First-principles data

Task: estimate the r2SCAN+rVV10 result for a 2D In2S3 monolayer of the α-In2Se3 structure type (at -2% biaxial strain, uniform polarization reversal at fixed lattice, starting with the fourfold metal below and sixfold above, s is the path length over all atoms) (remark: not checked against measurements).
Answer: energy relative to the start at s = 0.38 Å 4.8 meV per 5-atom cell, energy relative to the start at s = 0.83 Å 12.2 meV per 5-atom cell, energy relative to the start at s = 1.24 Å 5.3 meV per 5-atom cell, energy relative to the start at s = 1.63 Å -23.2 meV per 5-atom cell, energy relative to the start at s = 1.99 Å -61.0 meV per 5-atom cell and energy relative to the start at s = 2.39 Å -84.4 meV per 5-atom cell